Calculated properties

Crystal  Space group  Case  Method  Remark  Result  measured
BiMoN3  Ama2  -2% [100] uniaxial strain  SCAN  -  hole eff. mass (directional harmonic avg.) 0.440 m_0  -
SiO2  P6322  -3% uniaxial strain along [1-100]  DFT-r2SCAN  doubtful: the cell's symmetry or starting geometry may have kept it from a lower structure  hole eff. mass (directional harmonic avg.) 1.701 m_0; energy relative to the unstrained structure 3.693 meV/atom  -
C2H16B9N  P21  -  DFT (LDA)  -  hole eff. mass (directional harmonic avg.) 2.837 m_0  -
C6H14Te5  C2  pressurized to 3 GPa  MS-B86bl  -  hole eff. mass (directional harmonic avg.) 2.248 m_0  -
CdTe (cadmium telluride)  P-3m1  -  TASK  -  hole eff. mass (directional harmonic avg.) 0.685 m_0  CdTe (F-43m): hole mass = 0.72 m_e
Cs2Ag2ZrSe4  P1  -  DFT-PBEsol  doubtful  hole eff. mass (directional harmonic avg.) 0.949 m_0  -
Ge4SSe3  Pm  -1% [010] uniaxial strain  rev-vdW-DF2  -  hole eff. mass (directional harmonic avg.) 0.406 m_0; energy relative to the unstrained structure 0.368 meV/atom; uniaxial stress (tension positive) -0.535 GPa  -
C18H14O2Se2  P-1  -  mBEEF  -  hole eff. mass (directional harmonic avg.) 1.749 m_0  -
GeAsSe  Pnna  -  r2SCAN+rVV10  doubtful  hole eff. mass (directional harmonic avg.) 0.767 m_0  -
C26H18Se2  P-1  pressurized to 0.5 GPa  HSE06+D3(BJ)  doubtful  hole eff. mass (directional harmonic avg.) 3.213 m_0  -
MgZn3S4  P3m1  -  LDA+U  -  hole eff. mass (directional harmonic avg.) 0.467 m_0  -
HP1-silicon disulfide  -  strained +1.2% in shear between [010] and [100]  BLYP+D3  -  hole eff. mass (directional harmonic avg.) 1.621 m_0; energy relative to the unstrained structure 0.164 meV/atom; τ 0.184 GPa  -
Na2TlNbO4  I-42m  ε_biax = -1% in the (110) plane  DFT (LDA)  -  hole eff. mass (directional harmonic avg.) 1.853 m_0; energy relative to the unstrained structure 0.480 meV/atom; direction-averaged in-plane stress σip (positive for tension) -0.490 GPa  -
C2H6Hg  P21/c  -  HSE06+D3  doubtful  hole eff. mass (directional harmonic avg.) 2.312 m_0  -
AlSn2NbO6  Amm2  -  AM05  -  hole eff. mass (directional harmonic avg.) 0.508 m_0  -
VPO5  P42/mbc  +2% uniaxial strain along [001]  r2SCAN+D3(BJ)  -  hole eff. mass (directional harmonic avg.) 4.913 m_0  -
SnSi4C5  P3m1  -  DFT (LDA)  -  hole eff. mass (directional harmonic avg.) 0.612 m_0  -
ZrTiS4  I-4  -  LDA+SOC  -  hole eff. mass (directional harmonic avg.) 2.009 m_0  -
MgV2O2F8  C2/m  ε_biax = +2% in the (001) plane  rev-vdW-DF2  doubtful  hole eff. mass (directional harmonic avg.) 9.275 m_0  -
Ga4Al4TeSe7  P3m1  ε_biax = +1.5% in the (0001) plane  rev-vdW-DF2  -  hole eff. mass (directional harmonic avg.) 0.253 m_0; energy relative to the unstrained structure 3.533 meV/atom; direction-averaged in-plane stress σip (positive for tension) 1.492 GPa  -
Ag2UF8  I4/mmm  -  PBEsol+U+SOC  doubtful  hole eff. mass (directional harmonic avg.) 8.560 m_0  -
LiTlTe2  I-42d  -  DFT-PBEsol  -  hole eff. mass (directional harmonic avg.) 0.318 m_0  -
Tl2PdF3Br  Amm2  strained +4.5% in shear between [001] and [100]  vdW-DF-cx  doubtful  hole eff. mass (directional harmonic avg.) 2.299 m_0  -
C6H6O4  P2_1  -  r2SCAN+D3(BJ)  doubtful  hole eff. mass (directional harmonic avg.) 3.934 m_0  -